1. (0001) surface of β-Si<sub>3</sub>N<sub>4</sub> with 6.0 OH and 6.0 NH groups per square nanometre, reaction N-H* + Hf(OiPr)4 → N-Hf(OiPr)3* + iPrOH (Hf(OiPr)4 = tetraisopropoxohafnium), at a gas pressure of 10 Pa, in a 1.50 nm² simulation cell: transition-state theory on rev-vdW-DF2//r2SCAN+rVV10 (remark: this method missed its lab check on sticking probabilities; a lower path may exist; the slab has a lower form; with estimated vibrations) log10 of the net rate per site in s⁻¹ at 150 °C, ignoring competing reactions -2.6, log10 of the net rate per site in s⁻¹ at 250 °C, ignoring competing reactions -3.1, log10 of the net rate per site in s⁻¹ at 350 °C, ignoring competing reactions -3.4, log10 of the net rate per site in s⁻¹ at 450 °C, ignoring competing reactions -3.6
2. amorphous SiO<sub>2</sub> surface with an OH density of 4.1 nm⁻², reaction [CH3O3S]* + HfCl4 → Cl* + [CH3O3S]HfCl3 at a full inhibitor layer of methanesulfonic acid (bound by MeSO3H + OH* → CH3SO3* + H2O; 3.4 per nm²), less one molecule per cell,, at a gas pressure of 10 Pa, in a 1.45 nm² simulation cell: transition-state theory on ωB97M-V//r2SCAN+rVV10 (remark: not checked against measurements; an unconfirmed saddle; one patch of a glass that a learned potential made; the separated products may be too high; the slab has a lower form; with estimated vibrations) log10 of the net rate per site in s⁻¹ at 150 °C, ignoring competing reactions -0.6, log10 of the net rate per site in s⁻¹ at 250 °C, ignoring competing reactions 1.8, log10 of the net rate per site in s⁻¹ at 350 °C, ignoring competing reactions 1.5
3. bare Ru(0001) surface, reaction RuO4 → RuO3* + O* at a full inhibitor layer of acetic acid (bound by AcOH → C2H3O2* + ½ H2; 7.6 per nm²), at a gas pressure of 10 Pa, in a 1.57 nm² simulation cell: transition-state theory on optB88-vdW//r2SCAN+rVV10 (remark: not checked against measurements; each molecule is taken to wait as the bound ion; no saddle was found; the adsorbed precursor is ionized, so this holds only at about one per cell; the inhibitors move aside, over an unknown barrier; the product can fall back, so it assumes a further step that takes 1 s; the products lie above the transition state; with estimated vibrations) log10 of the net rate per site in s⁻¹ at 150 °C, ignoring competing reactions -21.2, log10 of the net rate per site in s⁻¹ at 250 °C, ignoring competing reactions -18.5, log10 of the net rate per site in s⁻¹ at 350 °C, ignoring competing reactions -17.6
4. amorphous Al2O3 with 7.2 OH per nm², reaction MoCl5 → MoCl4* + Cl* at a full inhibitor layer of benzenethiol (bound by PhSH + OH* → C6H5S* + H2O; 2.7 per nm²), less one molecule per cell,, 1.11 nm² cell, gas at 10 Pa: transition-state theory on r2SCAN+rVV10 (remark: not checked against measurements; one patch of a glass that a learned potential made; the product can fall back, so it assumes a further step that takes 1 s; the slab has a lower form; with estimated vibrations) log10 of the net rate per site in s⁻¹ at 250 °C, ignoring competing reactions -3.4, log10 of the net rate per site in s⁻¹ at 400 °C, ignoring competing reactions -5.5, log10 of the net rate per site in s⁻¹ at 550 °C, ignoring competing reactions -7.0
5. bare TiN(100), reaction Ru(C6H6)(chd) → Ru(chd)* + C6H6* (Ru(C6H6)(chd) = (benzene)(1,3-cyclohexadiene)ruthenium) at a full inhibitor layer of bis(dimethylamino)dimethylsilane (bound by SiMe2(NMe2)2 → SiC4H12N* + C2H6N*; 1.1 per nm²), less one molecule per cell,, 1.78 nm² cell, gas at 10 Pa: transition-state theory on rev-vdW-DF2//r2SCAN+rVV10 (remark: not checked against measurements; a by-product's leaving isn't counted; from a constrained structure, not a true saddle; with estimated vibrations) log10 of the net rate per site in s⁻¹ at 150 °C, ignoring competing reactions 1.3, log10 of the net rate per site in s⁻¹ at 250 °C, ignoring competing reactions 0.9, log10 of the net rate per site in s⁻¹ at 350 °C, ignoring competing reactions -0.2